First-principles data

We ran RPBE//rev-vdW-DF2 on the reaction IrCp(CO)2* → Ir(CO)2* + (Cp)* on Ir(211) (remark: the barrier may be too low, as DFT didn't follow the whole path; it probably has a faster way to split; an earlier saddle may be higher; the top lies below the separated reactants or products) and found that its apparent activation barrier, referenced to the gas-phase reactant is -2.82 eV.
When a Zn atom (neighbours O at 1.89, 1.93, 2.01 and 2.05 Å; nearest metal In at 3.08 Å; 4.38 Å from the defect) at an O vacancy (charge +1; the missing O was bonded to 1 Ga and 3 Zn; nearest metals Ga at 1.7 Å, Zn at 2.1 Å, Zn at 2.4 Å, Zn at 2.7 Å and Zn at 3.3 Å) in amorphous In-Ga-Zn oxide (In:Ga:Zn = 1:3:6) is calculated with r²SCAN (remark: not checked against measurements; a learned potential made the glass; the isotropic part lacks core polarization; this form is never the stable one in HSE06), the ⁶⁷Zn isotropic hyperfine parameter A_iso is 24.1 MHz, the smallest-magnitude principal component of the zinc-67 hyperfine interaction is 23.1 MHz, the intermediate-magnitude ⁶⁷Zn A-tensor principal component is 23.5 MHz and the ⁶⁷Zn hyperfine tensor eigenvalue of greatest magnitude is 25.9 MHz.
When a substitutional Pb impurity at the Ta site (Pb(Ta)) in B-tantala is calculated with DD-RSH-CAM (remark: spin-orbit coupling matters here, and is left out; this method missed its lab check), the acceptor ionization energy (0/−1) is 1.85 eV, the trap depth E_c − E_t (0/−1) is 3.80 eV, the trap level E_t − E_v (−1/−3) is 4.03 eV and the trap depth E_c − E_t (−1/−3) is 1.62 eV.
We ran DD-PBE0 on interstitial H in amorphous In-Ga-Zn oxide (In:Ga:Zn = 2:3:1) (32 sampled sites that can trap electrons, Fermi level at the conduction band minimum) (remark: a learned potential made the glass) and found that its fraction of sites with thermodynamically stable charge state +1 is 72 % and its fraction of sites with thermodynamically stable charge state -1 is 28 %.
When the gas-phase dissociation SnF(dmamp)⁻ (rearranged) → Sn(dmamp) + F⁻ (dmamp: 1-dimethylamino-2-methyl-2-propoxo) is calculated with ωB97M-V//ωB97X-D3(BJ) (remark: not checked against measurements), the fragmentation energy at 0 K is 2.36 eV.
We ran PBEsol on HSE06 geometries on B on Si's site next to interstitial H in α-quartz SiO2 [P3221] (charge -1, spin 1/2, about C1 symmetry, nucleus: O with 1 B at 1.47 Å and 1 Si at 1.58 Å, 2.21 Å from the atom with the most spin) (remark: this charge is never the stable one) and found that its a_iso(¹⁷O) is -17.9 MHz, its axial component of the ¹⁷O hyperfine tensor, (A∥ − A_iso)/2 is -7.82 MHz, its e²qQ/h for ¹⁷O is -5.84 MHz and its Voronoi spin population of the atom is 0.044 electrons.
When gaseous MoCp2Br (name: bromobis(cyclopentadienyl)molybdenum) is calculated with binary-encounter-Bethe (BEB) theory on Hartree-Fock orbitals with an ωB97M-V threshold (remark: not checked against measurements; its ionization threshold is unsure; Hartree-Fock's electronic state may differ from DFT's), the peak electron-impact total ionization cross section (TICS) is 31.1 Å² and the electron impact energy at maximum σ_ion is 70 eV.
When CaCu5-type Cu5Sr [P6/mmm] (r2SCAN structure) is calculated with HSE06 + Boltzmann transport with a constant mean free path (remark: not checked against measurements), the transverse orbital magnetoresistance Δρ/ρ at Bλ = 100 T nm (averaged over three axes) is 2.5 %, the transverse orbital magnetoresistance Δρ/ρ at Bλ = 1000 T nm (averaged over three axes) is 52 %, the longitudinal orbital magnetoresistance Δρ/ρ at Bℓ = 100 T nm, averaged over three axes is 1.2 % and the longitudinal orbital magnetoresistance Δρ/ρ at Bℓ = 1000 T nm, averaged over three axes is 21 %.
When the reaction [C2H5O]* + HfCl4 → Cl* + [C2H5O]HfCl3 at a full inhibitor layer of ethanol (bound by EtOH → C2H5O* + ½ H2; 5.9 per nm²) on bare Mo(110) surface (1.54 nm² cell, gas at 10 Pa) is calculated with transition-state theory on r2SCAN+rVV10 (remark: not checked against measurements; from a constrained structure, not a true saddle; the separated products may be too high; the top may be a constrained point on the way into the layer; with estimated vibrations), the log10 of the net rate per site in s⁻¹ at 150 °C, ignoring competing reactions is -6.1, the log10 of the net rate per site in s⁻¹ at 250 °C, ignoring competing reactions is -5.0 and the log10 of the net rate per site in s⁻¹ at 350 °C, ignoring competing reactions is -4.2.
When the reactant complex of the gas-phase oxidative addition Pt(CH3)2 + N2H4 → Pt(CH3)2(NH2)2 (singlet) is calculated with ωB97X-D3(BJ), the scissile N–N bond distance is 1.43 angstrom, the N–N Mayer bond order (breaking bond) is 1.05, the Pt···N separation for the shorter bond made in the reaction is 2.20 angstrom, the Mayer BO of the shorter Pt-N bond created by the reaction is 0.36, the bond distance d_Pt–N of the longer bond created by the reaction is 3.06 angstrom and the Mayer BO of the longer Pt-N bond created by the reaction is 0.00.
We ran HSE06 ΔSCF on r2SCAN geometries on an O atom (neighbours Ga at 1.83 Å (which has 3 O), Zn at 1.93 Å (4 O), Zn at 1.99 Å (5 O); 2.6 Å from the defect) at an O vacancy holding one H (charge -1; as H on metal; the missing O was bonded to 2 In and 1 Ga; nearest metals In at 1.9 Å, Ga at 2.1 Å, In at 2.3 Å, Zn at 2.7 Å and Zn at 3.2 Å) in amorphous 2:1:1 indium-gallium-zinc oxide (remark: not checked against measurements; a learned potential made the glass; it may ionize in a larger cell; metals trap two of the electrons, and in HSE06 such forms are almost never as stable as charge +1; without the cell's charged background, about 0.2 eV higher per unit of positive charge) and found that its ΔE_B(O 1s) with respect to the pristine-film O average is -0.29 eV.
We ran ωB97M-V//PBE0-D3(BJ) on the gas-phase reaction Mo(NEt2)4 → MoH(NEt2)3 + EtN=CHMe (remark: not checked against measurements; a ground state's spin is unsure) and found that its reaction enthalpy at 298 K is 149.2 kJ/mol, its G(products) − G(reactants) at 298 K and 1 bar is 78 kJ/mol, its G(products) − G(reactants) at 500 K and 1 bar is 27 kJ/mol and its G(products) − G(reactants) at 700 K and 1 bar is -24 kJ/mol.
We ran PBE0-D3(BJ)//ωB97X-D3(BJ) on the gas-phase dissociation C2F5CH=CH2 → C2F5 + C2H3 (parent molecule: 3,3,4,4,4-pentafluoro-1-butene) (remark: not checked against measurements) and found that its ΔE_diss(0 K) is 4.35 eV.
When the cleavage of the Si–O bond by H3PO4 in water for the Si(OH)3-OSiF3 cluster model of SiO2 (3 further explicit waters, etchant at 1 mol/L, associative path) is calculated with ωB97M-V/C-PCM//B3LYP-D4 (remark: this method missed its lab check), the ΔG_RC relative to isolated reactants (T = 25 °C) is 16.9 kJ/mol, the Gibbs free energy of the first transition state (Si-O bond formation) relative to the separated reactants at 25 °C is 62.7 kJ/mol, the ΔG(INT) vs. separated reactants (adduct, 25 °C) is 37.4 kJ/mol, the ΔG(TS2, Si–O cleavage + H transfer) vs. separated reactants at 25 °C is 67.3 kJ/mol and the ΔG(separated reactants → product complex) at 25 °C is 25.0 kJ/mol.
We ran r2SCAN+rVV10 on a free-standing (110) film of 8 cation layers cut from cubic (fluorite, Fm-3m) CeO2 (bare) (remark: not checked against measurements) and found that its average nearest-neighbour bond length in cation plane 1 counted inwards from the surface (mean of upper and lower faces) is 2.274 angstrom, its average nearest-neighbour bond length in cation plane 2 counted inwards from the surface (mean of upper and lower faces) is 2.351 angstrom, its average nearest-neighbour bond length in cation plane 3 counted inwards from the surface (mean of upper and lower faces) is 2.348 angstrom and its average nearest-neighbour bond length in cation plane 4 counted inwards from the surface (mean of upper and lower faces) is 2.350 angstrom.
We ran ωB97M-V/SMD//B3LYP-D4 with 12 explicit outer waters and a learned potential's vibrations on the aqueous conversion of [BiF2(H2O)5]⁺ (pentagonal bipyramidal, singlet) to [BiF2(H2O)3]⁺ (square pyramidal, singlet) (balanced by liquid water) (remark: not checked against measurements; unsure by about 10 kJ/mol) and found that its ΔG° at 25 °C is 21.0 kJ/mol.